Computed values

Q: What does rev-vdW-DF2 give for the reaction Rh(EtCp)(chd)* → Rh(cyclo[CH2CHCHCHCHCH])(EtCp)* + H* on Rh(211) (chd: 1,3-cyclohexadiene) (remark: further bonds break past the saddle)?
A: The C-H separation at the saddle point for the dissociating bond is 1.51 Å, the magnitude of the TS imaginary frequency with the slab atoms held fixed is 891 1/cm, the transition-state net Bader charge of the adsorbate is -0.24 e and the ZPE correction to E$_a$,fwd is -0.16 eV.

Q: What does transition-state theory with Eckart tunneling on r2SCAN-D4//ωB97X-D3(BJ) give for the silylation channel of the gas-phase AlH(CH$_3$)$_2$ + SiHCl$_3$ reaction leading to AlH(SiCl$_3$)(CH$_3$) + CH$_4$ (remark: not checked against measurements)?
A: The log10(k$_∞$/cm³ molecule⁻¹ s⁻¹) at 100 °C is -27.3, the log10(k$_∞$/cm³ molecule⁻¹ s⁻¹) at 200 °C is -24.7, the log10(k$_∞$/cm³ molecule⁻¹ s⁻¹) at 300 °C is -22.9 and the log10(k$_∞$/cm³ molecule⁻¹ s⁻¹) at 400 °C is -21.6.

Q: What does r2SCAN+rVV10 give for the reaction Y-O + H2O → Y-OH + H-O of one molecule with one Y-O bond in amorphous phase of Y$_2$Si$_2$O$_7$ (at one 2.31 Å bond picked as typical, with the attacked Y bonded to 7 O, and the leaving O to 1 Si and 2 Y at angles of 87° and 127° to the bond, with the molecule beside it, before it reacts) (remark: a learned potential made the glass; other bonds change too)?
A: The Bader charge on the attacked Y atom is 2.24 e, the Bader effective charge of the departing O atom is -1.56 e, the net Bader charge on the reacting molecule's O is -1.36 e and the net atomic charge of the transferred H from Bader analysis is 0.64 e.

Task: estimate the HSE06 on r2SCAN geometries result for an O atom (bonded to 2 In and 1 Ga; 2.15 Å from the defect) at interstitial H (charge -1; as a hydroxyl; nearest metals In at 2.5 Å, Ga at 2.5 Å, Ga at 2.6 Å, Zn at 2.6 Å and In at 3.1 Å) in amorphous InGaZnO4 of low density (5.53 g/cm³) (remark: such values missed their lab check; a learned potential made the glass; metals trap two of the electrons, and in HSE06 such forms are almost never as stable as charge +1; includes a lasting rearrangement of the glass).
Answer: ¹⁷O quadrupole coupling C_Q (eQV_zz/h) 5.61 MHz